[r²SCAN] Sn2HgBi2 [P4/mbm], (100) surface, 12.9 Å film: mean distance to the nearest neighbour = 3.159 Å, distance between the film's outermost nuclei = 11.36 Å, shortest distance between two atoms = 3.094 Å
[PBEsol] Mg₆Cd₂Zn₄Te₉S₃ [No. 6]: hole mass (harmonic mean over directions) = 0.297 m_e, energy of mixing from Mg3CdZn2S6 and Mg3CdZn2Te6 in the R3m structure = 62.10 meV/atom
[r²SCAN] VCoPt14 [P4/mmm]: density of states within about 0.4 eV of the Fermi level = 1.089 states/eV per atom, spin polarisation near the Fermi level = 4.82 %, largest spin moment on one atom = 2.332 μB
[WC] La3Au2Si4 [C2/m], (001) surface, 8.3 Å film (remark: doubtful: it includes the strain energy of another functional's geometry): surface energy = 1.18 J/m2
[HSEsol] WTiMo₂Se₈ [No. 8], substitutional S impurity at the Se site (site 4 of 8), 1 of 16 replaced: density of states within about 0.4 eV of the Fermi level = 0.209 states/eV per atom
[r2SCAN+rVV10] Ra₂YMoO₆ [No. 225] (remark: doubtful: it includes the strain energy of another functional's geometry): energy of formation = -3.09 eV/atom
[PBEsol] CsPdBr3 [C2/m], (010) surface, 21.4 Å film: surface energy = 0.05 J/m2
[r2SCAN+rVV10] Bi₂Sb₂STe₅ [No. 10], freestanding sheet, number of layers: 1: hole mass (harmonic mean over directions) = 0.529 m_e
[HSE06] MgRh₃B [No. 38], neutral B interstitial, supercell of 30 atoms: density of states within about 0.4 eV of the Fermi level = 0.453 states/eV per atom
[r²SCAN] Sc3RhIn3Sn2 [P-62m], (10-10) surface, 6.3 Å film: surface energy = 0.86 J/m2
[PBEsol+DMFT] NiSe [No. 166]: calculated band gap = 0.00 eV
[r²SCAN] TiAlN [No. 119]: density of states within about 0.4 eV of the Fermi level = 0.541 states/eV per atom
[r²SCAN] Mg₂Y₃Au₂AgIn [No. 8], substitutional Pd impurity at the Au site, 1 of 6 replaced: lattice constant a = 7.678 Å, lattice constant b = 13.15 Å, lattice constant c = 4.053 Å, mean distance from the doped site to its 9 nearest neighbours = 2.990 Å, change in volume per atom = -0.446 %
[optB88-vdW] Ti₂Pt₂Se₇Te [No. 6], neutral Se vacancy defect (site 6 of 7), supercell of 24 atoms: density of states within about 0.4 eV of the Fermi level = 0.460 states/eV per atom
[HSE06] PdNiGe [No. 129], substitutional As impurity at the Ge site, 1 of 8 replaced: substitution energy = 0.50 eV
[PBEsol] Co₂Pt₆Ni [No. 69], (010) surface, 16.8-Å-thick slab: density of states within about 0.2 eV of the Fermi level = 1.023 states/eV per atom, spin polarisation near the Fermi level = -43.58 %, largest spin moment on one atom = 2.060 μB
[r²SCAN] MgLa₂Zn₄Si₃ [No. 21], substitutional Li impurity at the Zn site (site 1 of 3), 1 of 12 replaced: lattice constant a = 5.996 Å, lattice constant b = 6.004 Å, lattice constant c = 10.69 Å, mean distance from the doped site to its 4 nearest neighbours = 2.564 Å, change in volume per atom = 0.141 %
[HSE06] Ru2NiCuAl4 [Cm], Co substituting for Ni, 1 in 4: density of states within about 0.4 eV of the Fermi level = 0.246 states/eV per atom
[HSE06] MnFe₂Ga [No. 71], (010) surface, 4.0-Å-thick slab (remark: doubtful: it includes the strain energy of another functional's geometry): surface energy = 1.31 J/m2
[r²SCAN] Hf₆CoGa₂ [No. 189], substitutional Mo impurity at the Hf site (13-fold site), with 16.7% molybdenum: lattice constant a = 7.524 Å, lattice constant c = 3.344 Å, mean distance from the doped site to its 13 nearest neighbours = 3.017 Å, change in volume per atom = -4.560 %
[CHGNet 0.3.0 (machine-learned potential)] La₃Zn₂ [No. 139], (101) surface, 11.0-Å-thick slab: surface energy = 0.58 J/m2
[MVS] Hf5Pd3 [P4/mmm], (110) surface, 6.9 Å film: work function = 3.85 eV
[r²SCAN] Zr₂ZnN [No. 63], (001) surface, 4.4-Å-thick slab: work function = 3.27 eV
[r2SCAN+rVV10] FeZn [P4/mmm], (110) surface, 5.4 Å film: density of states within about 0.2 eV of the Fermi level = 0.784 states/eV per atom, spin polarisation near the Fermi level = -53.15 %, largest spin moment on one atom = 2.913 μB
[r²SCAN] BeAg₂SnTe₄ [No. 121], (100) surface, 12.1-Å-thick slab: surface energy = 0.46 J/m2
[r²SCAN] Zn₂InAl₂ [No. 139], (100) surface, 9.9-Å-thick slab: mean distance to the nearest neighbour = 2.615 Å, distance between the film's outermost nuclei = 8.056 Å, shortest distance between two atoms = 2.401 Å
[r²SCAN] Sr₃MgAl₈ [No. 160]: lattice constant a = 5.740 Å, lattice constant c = 28.15 Å
[HSE06] In₄P₂AsSb [No. 38]: calculated widest gap near the Fermi level = 0.461 eV, calculated gap between filled and empty levels = 0.461 eV
[r²SCAN] Li₇AuN₂ [No. 65], neutral N vacancy defect, 40 atoms per supercell, pure elements as reference (remark: doubtful): defect formation energy = 1.63 eV
[PET-OMAD-S+D3(BJ) (machine-learned potential)] ZrGe₂Si₃N₈ [No. 9], neutral Si antisite on the Ge site (site 2 of 2), 28 atoms per supercell, pure elements as reference: defect formation energy = -2.51 eV
[rev-vdW-DF2] Ba₄Bi₇Sb [No. 10] (remark: doubtful: it includes the strain energy of another functional's geometry): energy of mixing from BaBi2 and BaSb2 in the Fd-3m structure = 1.265 meV/atom
[rev-vdW-DF2] Te4O9 [R-3], Li substituting for Te (6-fold site), 1 in 8: mean distance from the doped site to its 6 nearest neighbours = 2.311 Å, change in volume per atom = 6.789 %